Simulation summary

CdZnCl4, sheet, +3% biaxial strain in its plane / HSE06@PBE / computed smallest direct gap 5.215 eV
Cr3InN4 (Pm-3m) / PBE (remark: not the ground state) / lowest optical phonon at the zone centre (negative if imaginary) -206.9 cm⁻¹
trigonal Ge₂Si₃Sn (P3m1), under biaxial strain of -0.5% in the (0001) plane / PET-MAD-S 1.6 (machine-learned potential) / lowest optical phonon at the zone centre (negative if imaginary) 57.08 cm⁻¹
orthorhombic As₃BiGa₃In (Amm2) / MACE-MPA-0 (machine-learned potential) / shear modulus (Hill average) 20.83 GPa / Young's modulus (Hill average) 54.71 GPa
tetragonal MgSi₈Ti₁₁ (P4/m), under biaxial strain of +1.6% in the (001) plane / r²SCAN / density of states within about 0.4 eV of the Fermi level 0.683 states/eV per atom
tetragonal LaMnPb₂ (I4/mmm) / PW91 (remark: not the ground state) / magnetic moment 0.97 μB/atom
ZnHfTa2O8 (P2) / HSE06@PBE / computed smallest direct gap 5.713 eV
tetragonal C₆FeV₉ (I4/m) / PBE / largest spin moment on one atom 1.230 μB
orthorhombic O₆Pb₂SnTi (Pmm2), pressurized to 2 GPa / HSEsol / computed smallest direct gap 3.459 eV
monoclinic ordered Sc₀.₅In₀.₂₅Al₀.₂₅N (Cm), pressurized to 2.5 GPa / PBEsol0 / computed smallest direct gap 3.355 eV
trigonal Al₃O₆Sc (P3̄m1), pressurized to 12 GPa / PBE / volume 9.5 Å³/atom
trigonal MoReSe₄ (P3̄m1) / PBE+D3(BJ) / density of states within about 0.4 eV of the Fermi level 0.465 states/eV per atom